formula  system  method  remark  thermochemical threshold energy at 0 K [eV]
gas-phase EI fragmentation pathway MoOCl(NH2) + e⁻ → MoCl(NH2) + O⁺ + 2e⁻  -  ωB97M-V//ωB97X-D3(BJ)  not checked against measurements; a ground state's spin is unsure  20.21
gas-phase dissociative electron attachment e⁻ + Mo(EtCp)2H → Mo(EtCp)2 + H⁻  -  r2SCAN-D4//ωB97X-D3(BJ)  not checked against measurements  1.99
gas-phase dissociative electron attachment e⁻ + FeCpH(CO)2 → FeH(CO)2⁻ + Cp  -  ωB97M-V//ωB97X-D3(BJ)  not checked against measurements; the double hybrid and the other functionals disagree; spin-contaminated  2.47
gas-phase electron-impact dissociative ionization SiCl2(NiPr2) + e⁻ → NiPr2⁺ (rearranged) + SiCl2 + 2e⁻  -  B2GP-PLYP-D3(BJ)//ωB97X-D3(BJ)  not checked against measurements  7.32
gas-phase EI fragmentation pathway Si3Cl8 + e⁻ → SiCl3SiClSiCl3 + Cl⁺ + 2e⁻  parent molecule: octachlorotrisilane  r2SCAN-D4//ωB97X-D3(BJ)  not checked against measurements  17.40
gas-phase dissociative electron attachment e⁻ + TaCl4(NHtBu) → TaCl4⁻ + NHtBu  -  B2GP-PLYP-D3(BJ)//ωB97X-D3(BJ)  not checked against measurements; a ground state's spin is unsure  1.92
the gas-phase dissociative electron attachment e⁻ + EtPO3H2 → CH3CH2P(O)OH⁻ + OH  parent molecule: ethylphosphonic acid  ωB97M-V//ωB97X-D3(BJ)  not checked against measurements  3.24
gas-phase dissociative electron attachment e⁻ + HfBr(NMe2)3 → HfBr(NMe2)2⁻ + NMe2  -  ωB97M-V//ωB97X-D3(BJ)  not checked against measurements  3.76
dissociative electron ionisation of isolated Ru(CO)4(NH3) (products: Ru(CO)4, NH3⁺, 2 e⁻)  -  r2SCAN-D4//ωB97X-D3(BJ)  not checked against measurements  10.90
Br atom elimination from VOBr2 upon gas-phase electron capture to leave the VOBr⁻ anion  -  CCSD(T)//ωB97X-D3(BJ)  not checked against measurements; some of this molecule's thresholds have a large triples correction  1.77
gas-phase dissociative ionization e⁻ + InMe(NHMe) → In(NHMe) + CH3⁺ + 2 e⁻  -  r2SCAN-D4//ωB97X-D3(BJ)  not checked against measurements  10.94
F atom elimination from CF3CH2OH upon gas-phase electron capture to leave the CF2CH2OH⁻ anion  parent molecule: 2,2,2-trifluoroethanol  ωB97M-V//ωB97X-D3(BJ)  not checked against measurements  4.22